Computed values

hybrid DFT (HSE06) gives a Fe dopant on a Ru site (site 5 of 7) in Co₅Ru₇ in P3m1, No. 156 (dopant: Fe, 4.76%) (remark: not the ground state) a density of states N(E) averaged over approximately E_F ± 0.4 eV of 0.505 states/eV per atom, a spin polarisation near the Fermi level of 1.05 %, a total spin magnetic moment of the cell of 36.09 Bohr magnetons and a maximum atom-resolved spin moment of 3.354 Bohr magnetons.

DFT-PBEsol predicts that In₃Ca in P6₃/mmc, No. 194 has a density of states N(E) averaged over approximately E_F ± 0.4 eV of 0.503 states/eV per atom.

DFT-PBEsol predicts that a vanadium dopant on a Ta site in ReTaSi in P31m, No. 157 (1/9 substitution) has a density of states N(E) averaged over approximately E_F ± 0.4 eV of 0.587 states/eV per atom.

DFT (r2SCAN) gives a Co dopant on a Cu site (12-fold site) in Cu₃Ag₅ in C2/m, No. 12 (1/9 substitution) (remark: doubtful) a density of states N(E) averaged over approximately E_F ± 0.4 eV of 0.273 states/eV per atom and a spin polarisation near the Fermi level of -6.74 %.

HSEsol gives Mo₇TaN₈ in Cm, No. 8 a density of states N(E) averaged over approximately E_F ± 0.4 eV of 0.267 states/eV per atom.

TM predicts that Ga₆NbTi in P4/mmm, No. 123 has a density of states N(E) averaged over approximately E_F ± 0.4 eV of 0.257 states/eV per atom.

DFT-PBEsol predicts that a neutral Ga vacancy in Zr4GaC2 in Cmcm (42-atom cell) has a density of states N(E) averaged over approximately E_F ± 0.4 eV of 0.583 states/eV per atom.

M06-SX gives AlRh₄Y₂Ge₃ in P4̄m2, No. 115 a density of states N(E) averaged over approximately E_F ± 0.4 eV of 0.393 states/eV per atom.

DFT-PBEsol gives Sn₄CuAu₂ in C2/m, No. 12 a density of states N(E) averaged over approximately E_F ± 0.4 eV of 0.365 states/eV per atom.

r2SCAN+SOC predicts that a Pb dopant on an Al site (next to 8 Al, 2 Mo and 2 Nb) in Al₉MoNbTa in Fmm2, No. 42 (1/27 substitution) has a density of states N(E) averaged over approximately E_F ± 0.4 eV of 0.337 states/eV per atom.

hybrid DFT (HSE06) gives ZrYB₄ in P6/mmm, No. 191 a density of states N(E) averaged over approximately E_F ± 0.4 eV of 0.195 states/eV per atom.

DFT (r2SCAN) gives a Cl dopant on a S site (site 1 of 2) in CoCsS₂ in Immm, No. 71 (1/16 substitution) a density of states N(E) averaged over approximately E_F ± 0.4 eV of 0.364 states/eV per atom, a spin polarisation near the Fermi level of 34.26 %, a total spin magnetic moment of the cell of 30.37 Bohr magnetons and a maximum atom-resolved spin moment of 2.554 Bohr magnetons.

hybrid DFT (HSE06) predicts that GaCoGe in Pnma, No. 62 has a density of states N(E) averaged over approximately E_F ± 0.4 eV of 0.408 states/eV per atom.

PBEsol+SOC gives a Cd dopant on an Al site in AlNb₂C MAX phase (dopant: Cd, 25%) a density of states N(E) averaged over approximately E_F ± 0.4 eV of 0.418 states/eV per atom.

r2SCAN+rVV10 predicts that a Pd dopant on a Pt site (next to 8 Fe and 4 Pt) in Pt₃Fe₅ in Cmmm, No. 65 (1/12 substitution) has a density of states N(E) averaged over approximately E_F ± 0.4 eV of 0.648 states/eV per atom, a spin polarisation near the Fermi level of -59.32 %, a total spin magnetic moment of the cell of 65.31 Bohr magnetons and a maximum atom-resolved spin moment of 3.191 Bohr magnetons.

DFT-PBEsol gives neutral Pd on the Si site in Pd₈Si₂P in P1̄, No. 2 (simulation box of 33 atoms) a density of states N(E) averaged over approximately E_F ± 0.4 eV of 0.435 states/eV per atom.

DFT (LDA) gives a Hf dopant on an Y site (next to 3 Si and 3 Te) in Y₈Si₃PTe₄ in R3̄m, No. 166 (1/16 substitution) a density of states N(E) averaged over approximately E_F ± 0.4 eV of 0.264 states/eV per atom.

DFT-PBEsol predicts that Co₂MoNbTa₂ in Fmm2, No. 42 has a density of states N(E) averaged over approximately E_F ± 0.4 eV of 0.949 states/eV per atom.

mBEEF gives a neutral Mn vacancy (next to 2 Al, 6 Mn and 6 V) in AlMn₆V₅ in Immm, No. 71 (simulation box of 24 atoms) (remark: doubtful) a density of states N(E) averaged over approximately E_F ± 0.4 eV of 0.561 states/eV per atom, a spin polarisation near the Fermi level of -5.12 %, a total spin magnetic moment of the cell of 6.881 Bohr magnetons and a maximum atom-resolved spin moment of 3.096 Bohr magnetons.

hybrid DFT (HSE06) gives a neutral Sc vacancy (next to 2 Se) in Sc₆Te₂Se in C2/m, No. 12 (simulation box of 27 atoms) a density of states N(E) averaged over approximately E_F ± 0.4 eV of 0.555 states/eV per atom.

HSEsol gives a Ge dopant on a Sn site in SnIn₂Pd₄Ca in R3̄m, No. 166 (dopant: Ge, 14.3%) a density of states N(E) averaged over approximately E_F ± 0.4 eV of 0.261 states/eV per atom.

SOGGA11 predicts that Hf substituting for Ta (site 1 of 4) in Ti3Ta4SiC4 in P3m1 (1 in 16) has a density of states N(E) averaged over approximately E_F ± 0.4 eV of 0.460 states/eV per atom.

MS1 gives Zn₃Rh₄Sb in I4/mmm, No. 139 a density of states N(E) averaged over approximately E_F ± 0.4 eV of 0.256 states/eV per atom.

DFT-PBEsol predicts that Mo3S3Br in R-3 has a density of states N(E) averaged over approximately E_F ± 0.4 eV of 0.472 states/eV per atom.